According to DFT-r2SCAN, the Ni-Au-In compound Ni3AuIn2 in P-3m1 has a density of electronic states g(E) within roughly 0.2 eV on either side of the Fermi level of 0.531 states/eV per atom.
According to DFT-PBEsol, gold antimonide (Au5Sb) in R32 (+0.8% (0001) biaxial strain) (remark: doubtful) has a density of electronic states g(E) within roughly 0.2 eV on either side of the Fermi level of 0.261 states/eV per atom and an E(ε) − E(0) of 0.605 meV/atom.
According to DFT-PBEsol, tin lead germanide (SnPbGe2) in P-4m2 (+1.5% strain along the [100] axis, no transverse cell relaxation) has a density of electronic states g(E) within roughly 0.2 eV on either side of the Fermi level of 0.146 states/eV per atom.
At the DFT-PBEsol level, indium aluminum oxide (InAlO3) in Pm-3m shows a density of electronic states g(E) within roughly 0.2 eV on either side of the Fermi level of 0.258 states/eV per atom, a Hill shear modulus of 89.56 GPa, a Hill-averaged Young's modulus of 233.1 GPa, a single-crystal elastic constant C11 of 298.5 GPa, a single-crystal elastic constant C12 of 143.9 GPa and a single-crystal elastic constant C44 of 98.83 GPa.
Measurements on PrO2 (Fm-3m) at ambient pressure find an ordered moment of 0.6 μB (for Pr, low temperature, approximate value). According to PBEsol+U, fluorite PrO2 (at p = 4 GPa) has a density of electronic states g(E) within roughly 0.2 eV on either side of the Fermi level of 1.137 states/eV per atom, an average Fermi velocity of 1.321 10⁵ m/s, a spin polarization ratio near the Fermi energy of 100 % and a maximum local spin moment of 1.473 μ_B.
According to PBE+D3(BJ), CoAg2GeO4 in P-3m1 (ε_biax = +2% in the (10-10) plane, all other strains zero) has a density of electronic states g(E) within roughly 0.2 eV on either side of the Fermi level of 0.320 states/eV per atom, an E(ε) − E(0) of 4.952 meV/atom and a half-trace of the in-plane stress tensor (compression negative) of 3.209 GPa.
At the DFT-r2SCAN level, the Ir-Pt compound IrPt7 in Cmmm (ε_biax = -1.5% in the (001) plane, all other strains zero) shows a density of electronic states g(E) within roughly 0.2 eV on either side of the Fermi level of 1.496 states/eV per atom.
According to DFT-r2SCAN, NiAs-type MoN in P63/mmc (+1% strain along the [0001] axis, no transverse cell relaxation) has a density of electronic states g(E) within roughly 0.2 eV on either side of the Fermi level of 0.828 states/eV per atom and an average Fermi velocity of 3.507 10⁵ m/s.
According to DFT-PBEsol, cobalt tin telluride (Co3Sn2Te2) in R-3m has a density of electronic states g(E) within roughly 0.2 eV on either side of the Fermi level of 0.780 states/eV per atom.
In the lab, unstrained CrSb (hexagonal, P63/mmc) shows an ordered moment of 2.7 μB (for Cr, neutron diffraction). According to PBE+rVV10L, NiAs-type CrSb (under uniaxial strain of +2% in the [11-20] direction) has a density of electronic states g(E) within roughly 0.2 eV on either side of the Fermi level of 0.563 states/eV per atom, an average Fermi velocity of 4.614 10⁵ m/s, a spin polarization ratio near the Fermi energy of 32.27 % and a maximum local spin moment of 2.870 μ_B.
According to DFT (LDA), CoSbH3 in Cmcm has a density of electronic states g(E) within roughly 0.2 eV on either side of the Fermi level of 0.149 states/eV per atom.
According to DFT-r2SCAN, TaScGe2Te2 in P4mm has a density of electronic states g(E) within roughly 0.2 eV on either side of the Fermi level of 0.227 states/eV per atom.
According to DFT-r2SCAN, Ti3Hg in Pm-3m has a density of electronic states g(E) within roughly 0.2 eV on either side of the Fermi level of 1.213 states/eV per atom, an average Fermi velocity of 2.251 10⁵ m/s, a Hill shear modulus of 54.48 GPa, a Hill-averaged Young's modulus of 142.7 GPa, a single-crystal elastic constant C11 of 181.5 GPa and a single-crystal elastic constant C12 of 96.72 GPa.
At the DFT-PBE level, Mn3BN3 in P4/mmm shows a density of electronic states g(E) within roughly 0.2 eV on either side of the Fermi level of 0.642 states/eV per atom, a spin polarization ratio near the Fermi energy of -13.84 % and a maximum local spin moment of 2.768 μ_B.
At the DFT-PBEsol level, platinum germanide (Pt2Ge) in P63/mmc shows a density of electronic states g(E) within roughly 0.2 eV on either side of the Fermi level of 0.526 states/eV per atom.
At the DFT-PBE level, the W-Mo compound W2Mo in P-3m1 (+3% (0001) biaxial strain) shows a density of electronic states g(E) within roughly 0.2 eV on either side of the Fermi level of 0.511 states/eV per atom, an average Fermi velocity of 7.248 10⁵ m/s, an E(ε) − E(0) of 44.08 meV/atom and a half-trace of the in-plane stress tensor (compression negative) of 14.12 GPa.